First-principles data

## potassium cesium oxide (KCsO) (P4/nmm, no. 129)
SevenNet-l3i5 (machine-learned potential) results
formation energy: -0.86 eV per atom